beta-silicon nitride (P6_3/m, no. 176), Ir interstitial, net spin moment: 1 μB for charge 0, 0 μB for charge -1 by r2SCAN (remark: the carrier changes its orbital on the way; from an extrapolated curve; such barriers missed their lab check, and real ones can be far lower) → classical hole trapping barrier from configuration-coordinate potential energy curves, defect charge -1 before capture 0.32 eV